Within PBE, an ultrathin sheet of Bi3SbTe6 is found to have a calculated direct gap E_g,dir of 1.149 eV.
Within HSE06@PBE, anatase HfO2 is found to have a calculated direct gap E_g,dir of 6.580 eV. In the lab, HfO2 (phase not stated) shows a smallest direct gap of 5.9 eV.
Within r²SCAN, ScBN2 in P3m1 is found to have a calculated direct gap E_g,dir of 2.442 eV.
rutile TiO2 in P4_2/mnm (-1.5% equibiaxial strain in (001)) was studied in LDA, where its calculated direct gap E_g,dir equals 1.739 eV. Experiment gives unstrained TiO2 (rutile, P42/mnm) a smallest direct gap of 3.2 eV.
Within HSE06@PBE, ZrSiO4 in P4/nbm (+4.5% [100]/[001] shear strain) is found to have a calculated direct gap E_g,dir of 5.533 eV.
LaYGa2O6 in P4/mmm (at p = 4 GPa) was studied in PBE0@PBE, where its calculated direct gap E_g,dir equals 6.052 eV.
Sr3HfZr2O9 in P4/mmm was studied in HSE06, where its calculated direct gap E_g,dir equals 5.302 eV.
wurtzite MgSe in P6_3mc was studied in HSE06, where its calculated direct gap E_g,dir equals 3.650 eV. Experimentally, MgSe (zinc blende, F-43m) has a band gap of 4.05 eV (300 K).
Within mBJ, W2MoS3Se3 in Cm (+0.8% biaxial strain in the (001) plane) is found to have a calculated direct gap E_g,dir of 1.570 eV.
YBiTe3 in R3m (+1.6% equibiaxial strain in (0001)) was studied in LDA, where its calculated direct gap E_g,dir equals 0.790 eV.
Ca2ScNbO6 in P4/mmm (at p = 4.5 GPa) was studied in HSEsol, where its calculated direct gap E_g,dir equals 2.642 eV.
GeSi3O8 in C2/m (+2% equibiaxial strain in (100)) was studied in HSE06@PBE, where its calculated direct gap E_g,dir equals 5.508 eV.